Compound & Symmetry & System & Method & Remark & Result \\
\hline
the reactant complex of the gas-phase ligand exchange RhCl3 + BH3 → RhHCl2 + BH2Cl & - & singlet & ωB97X-D3(BJ) & - & additional inter-reactant Rh–B bond distance 2.05 Å; Rh–B Mayer BO (additional inter-reactant bond) 0.72; overall charge on the first reactant's atoms by Hirshfeld (stockholder) partitioning 0.01 e \\
exchange reaction MoO$_2$Br$_2$(g) + SiH$_2$Cl$_2$(g) → MoH(O)$_2$Br(g) + SiHBrCl$_2$(g) & - & - & transition-state theory with Eckart tunneling on ωB97M-V//ωB97X-D3(BJ) & not checked against measurements & log10 of the high-pressure-limit rate constant (cm³ molecule⁻¹ s⁻¹) at 100 °C -30.6; log10 of the high-pressure-limit rate constant (cm³ molecule⁻¹ s⁻¹) at 200 °C -27.3; log10 of the high-pressure-limit rate constant (cm³ molecule⁻¹ s⁻¹) at 300 °C -25.2; log10 of the high-pressure-limit rate constant (cm³ molecule⁻¹ s⁻¹) at 400 °C -23.7 \\
cubic RuAl (ruthenium monoaluminide) & #221 & cobalt-on-aluminum substitution (Co$_\text{Al}$), rich limits set by the pure elements or spontaneous vacancies, ignoring other compounds & r²SCAN & not checked against measurements & heat of solution of bulk cobalt at the Ru-rich limit 0.38 eV; heat of solution of bulk cobalt at the Al-rich limit 1.80 eV \\
AlN (wurtzite), Sc content 4.17% of cation sites & - & stress-free, one quasi-random Al46Sc2N48 cell & HSE & this method missed its lab check & calculated VBM–CBM gap (counting any defect levels) 5.56 eV \\